DFT results

Crystal  Case  Method  Remark  IR intensity increase ΔI per cell, as one line of the same peak height [km/mol]
(101) surface of α-cristobalite SiO2 with 4.9 Q³ silanols/nm²  gain peak (mostly the rock of CH3 bonded to N) in the infrared difference spectrum (after less before, reacting groups only, field normal to the surface, 20 cm-1 line width) of the step O-Hf(C5H5)(NMe2)2* → O-HfH(C5H5)(NMe2)* + MeN=CH2 (earlier: HfCp(NMe2)3 binds at O-H and loses NMe2 as HNMe2), 1.6 nm² cell  r2SCAN+rVV10  not checked against measurements; the product may have lower forms  6.6
otherwise H-covered Si(001)-2×1  gain peak (mostly the Ge-H stretch of GeH bonded to Ge and two Si) in the infrared difference spectrum (after less before, reacting groups only, field normal to the surface, 20 cm-1 line width) of the step AsH3(g) → AsH2* + H* (at the two atoms of one dimer (bare Ge and bare Ge)), 2.4 nm² cell  r2SCAN+rVV10  not checked against measurements; this method's intensities are noisy on Si and Ge, and weak ones by twofold or more; the product may have lower forms  22